Simulation summary

[r²SCAN+rVV10 with HSE06 band edges] P4/nmm LaCuOS(102) on P4/nmm AgLaOS(102): valence offset (film less substrate) = 0.649 eV, conduction offset (film less substrate) = 1.11 eV
[r²SCAN+rVV10 with HSE06 band edges] Rb2Se3(010) (Cmc21) on a GeSe(001) (Pnma) substrate, fit 2: valence offset (film less substrate) = -0.309 eV, conduction offset (film less substrate) = -0.0964 eV